Calculated properties

According to r2SCAN meta-GGA, tetragonal PbLaO [P4/nmm] has a net magnetic moment of 0.00 μB/atom.